Computed values

[DFT (PBEsol)] rock-salt InN [Fm-3m], (001) surface, 7.1 Å film: theoretical band gap E_g = 0.00 eV [observed: bulk InN (phase not stated): band gap 0.7 eV (typical value)]